Computed values

Calculations on rhombohedral Th2Co14Ni3 intermetallic (space group R-3m) with r2SCAN yield a calculated band-gap energy of 0.00 eV.
With HSE06, we obtain for CsGeBr2Cl (space group P3m1) a calculated band-gap energy of 1.88 eV.
Calculations on tetragonal iron boride (Fe5B3) (space group I4/mcm) with r2SCAN yield a calculated band-gap energy of 0.00 eV.
With DD-r²SCANH with spin-orbit coupling, we obtain for Rb2SiBrF5 (space group P4/nmm) a calculated band-gap energy of 8.74 eV.
Calculations on cubic chromium nickel arsenide (CrNi6As) (space group Fm-3m) with PBE yield a calculated band-gap energy of 0.00 eV.
With HSE06, we obtain for orthorhombic GaSeI (space group Pca21) a calculated band-gap energy of 2.97 eV.
Calculations on anatase-type TaON with HSE06 yield a calculated band-gap energy of 2.63 eV. In the lab, TaON (P21/c) shows a band gap of 2.5 eV (approximate value).
With PBE, we obtain for tetragonal ytterbium nickel antimonide (YbNiSb2) (space group P4/nmm) a calculated band-gap energy of 0.00 eV.
Calculations on PaNbN2 (space group Pnma) with r2SCAN yield a calculated band-gap energy of 0.00 eV.
Calculations on LiMgVF7 (space group C2221) with r²SCAN+U yield a calculated band-gap energy of 1.57 eV.
With r2SCAN, we obtain for monoclinic chromium iron arsenide (CrFeAs2) (space group P21/m) a calculated band-gap energy of 0.00 eV.
With HSE06, we obtain for alpha-SnS (space group Pnma) a calculated band-gap energy of 1.11 eV. Measurements on it find a band gap of 1.09 eV (Pnma).
Calculations on orthorhombic lithium copper thorium selenide (LiCuThSe3) (space group Cmcm) with HSE06 yield a calculated band-gap energy of 2.47 eV.
With HSE06, we obtain for tetragonal BaLaMgTaO6 (space group I-4) a calculated band-gap energy of 5.62 eV.
With HSE06, we obtain for Mg2ZnN2 (space group Cc) a calculated band-gap energy of 1.97 eV.
With HSE06, we obtain for tetragonal cesium rubidium protactinium sulfide (CsRbPa2S6) (space group P4/mmm) a calculated band-gap energy of 2.11 eV.
Calculations on cubic rubidium copper indium chloride (Rb2CuInCl6) (space group Fm-3m) with DD-r²SCANH with spin-orbit coupling yield a calculated band-gap energy of 1.77 eV.
Calculations on trigonal sodium nickel carbide (Na2NiC2) (space group P-3m1) with HSE06 yield a calculated band-gap energy of 0.44 eV.
With r²SCAN+D4, we obtain for triclinic CH3PCl3 (space group P1) a calculated band-gap energy of 3.41 eV.
Calculations on RbFeSe2 (space group C2/c) with r²SCAN+rVV10 yield a calculated band-gap energy of 1.10 eV.
With r²SCAN+U, we obtain for rhombohedral barium chromium ruthenium oxide (Ba2CrRuO6) (space group R-3m) a calculated band-gap energy of 1.23 eV.
Calculations on K3Sn2HO3 (space group P-3m1) with HSE06 yield a calculated band-gap energy of 2.62 eV.
With HSE06, we obtain for hexagonal BaThTeO6 (space group P-6c2) a calculated band-gap energy of 4.06 eV.
With HSE06, we obtain for cubic zirconium titanium fluoride (ZrTiF6) (space group Fm-3m) a calculated band-gap energy of 2.02 eV.